Simulation summary

Formula & System & Functional & Remark & Result \\
\hline
gas-phase DI channel e⁻ + TiCl$_{3}$I → 2e⁻ + TiCl$_{2}$I⁺ + Cl & - & PBE0-D3(BJ)//ωB97X-D3(BJ) & not checked against measurements & reaction threshold energy from thermochemistry at 0 K 12.52 eV \\
an isolated pair of neutral B and F atoms & lowest electronic state found, head-on collision, by centre-of-mass energy & scalar-relativistic r2SCAN & not checked against measurements & r$_{min}$(E = 1 eV) 0.897 Å; r$_{min}$(E = 3 eV) 0.872 Å; r$_{min}$(E = 10 eV) 0.809 Å; r$_{min}$(E = 30 eV) 0.705 Å; r$_{min}$(E = 100 eV) 0.548 Å; r$_{min}$(E = 300 eV) 0.3757 Å \\
clean W(110) & reaction [C4H10O3Si]H* + HfCl4 → [C4H10O3Si]HfCl3* + HCl at a full inhibitor layer of butyltrihydroxysilane (bound by Si(nBu)(OH)3 → SiC4H11O3* + ½ H2; 5.4 per nm²), less one molecule per cell,, 1.48 nm² cell, gas at 10 Pa & transition-state theory on r2SCAN+rVV10 & not checked against measurements; from a constrained structure, not a true saddle; the reference layer relaxed to a lower form; the separated products may be too high; with estimated vibrations & log10 of the net rate per site in s⁻¹ at 150 °C, for this reaction in the absence of competing ones -3.0; log10 of the net rate per site in s⁻¹ at 250 °C, for this reaction in the absence of competing ones -2.7; log10 of the net rate per site in s⁻¹ at 350 °C, for this reaction in the absence of competing ones -2.4 \\
bare TiN(100) & bis(cyclopentadienyl)dihydridomolybdenum adsorbed, 1.16 nm² cell, gas at 10 Pa & transition-state theory on optB88-vdW//r2SCAN+rVV10 & not checked against measurements; crowded by its periodic images; the adsorbed molecule has a nearly broken bond & log₁₀ of the equilibrium fractional surface coverage of the undissociated molecule at 250 °C, reactions excluded 0.0 \\